Simulation summary

When HfTiI8 (P2) (-1% uniaxial strain along [010]) is calculated with PBE+D3(BJ), the maximum first-shell bond length around iodine is 2.981 Å and the strain averaged over the two transverse directions is 0.204 %.

When LiInBr2I2 (P2/m) (+1% biaxial strain in the (100) plane) is calculated with PBE+D3(BJ), the maximum first-shell bond length around iodine is 2.957 Å and the perpendicular strain ε_⊥ along the (100) normal is -0.547 %.

When Li2PdI6 (I4/mmm) is calculated with GGA-PBE (remark: doubtful), the maximum first-shell bond length around iodine is 2.982 Å.